Compound	Symmetry	Functional	Result
CaPtAuGe2	P4/nmm	DFT (r2SCAN)	elastic shear modulus 24.9 GPa; Young's modulus (Y) 69.3 GPa; Poisson ratio 0.39; mass density 9.79 g/cm^3; bulk modulus (K) 104 GPa; universal anisotropic index 0.83
Pt2CuSn	P4/mmm	DFT (r2SCAN)	5p-projected electron count per Sn site in the occupied bands 2.7; E_F-referenced center of mass of the occupied Sn 5p partial DOS -5.18 eV
SnZnAu4Mg2	R-3m, No. 166	DFT (r2SCAN)	imaginary part of the interband dielectric function at 0.5 eV 96; imaginary part of the interband dielectric function at 0.75 eV 59; imaginary part of the interband dielectric function at 1 eV 44; imaginary part of the interband dielectric function at 1.25 eV 54; imaginary part of the interband dielectric function at 1.5 eV 38; imaginary part of the interband dielectric function at 2 eV 23
HoBa2SbO6	Fm-3m, No. 225	DFT (r2SCAN)	5p-projected electron count per Sb site in the occupied bands 1.1; centroid of the occupied Sb 5p PDOS (E_VBM = 0) -4.03 eV; 2p-projected electron count per O site in the occupied bands 5.1; centroid of the occupied O 2p PDOS (E_VBM = 0) -1.67 eV
Cs3BaMg2F9	P-3m1	r2SCAN shifted to the HSE06 gap	n_∞ 1.53; high-frequency dielectric constant ε_∞ 2.33; optical constant n at 589 nm 1.53; birefringence Δn at long wavelengths 0.002; birefringence (λ = 589 nm) 0.003; Abbe's number 89
Tm2CuS2O14Te2	P-1, No. 2	r2SCAN+U	S–O nearest-neighbor distance 1.46 angstrom; Te–O nearest-neighbor distance 1.88 angstrom; Cu–O nearest-neighbor distance 1.94 angstrom; Tm–O nearest-neighbor distance 2.22 angstrom
CuBaBSe3	C2/m, No. 12	r2SCAN+rVV10	mass density 5.13 g/cm^3
Cu4Ba3P4	P-3m1, No. 164	DFT (r2SCAN)	imaginary part of the interband dielectric function at 3 eV 6.9; imaginary part of the interband dielectric function at 5 eV 8.0